Rb2SrHfO4 (Pc); r2SCAN; calculated lowest direct bandgap 3.55 eV
MgLi3Si2 (R3m); isotropic Eliashberg theory in PBEsol; superconducting transition temperature from isotropic Eliashberg theory 0.0 K